Simulation summary

| compound | case | functional | Voronoi atomic spin population ρ [electrons] |
|---|---|---|---|
| silicon | (Sn_Si + Fe_i) complex, charge +1, spin 3/2, about C2v symmetry, nucleus: Si with 4 Si at 2.34 to 2.36 Å, 4.55 Å from the atom with the most spin, mean of 4 alike | PBEsol on HSE06 geometries | 0.013 |